Computed values

crystal & space group & case & functional & CBM effective mass [m_0] \\
\hline
H6InGaN2F6 & Cm & +2% biaxial strain in the (001) plane & r2SCAN & 0.55 \\
monoclinic O6 P4 S1 & P2$_1$/c & under an applied pressure of 3 GPa & HSE06+D3(BJ) & 1.11 \\
trigonal Mg7 Pb1 S6 Se2 & P3m1 & - & HSE06 & 1.17 \\
PbSi5Ge6 & C222 & - & r2SCAN & 0.27 \\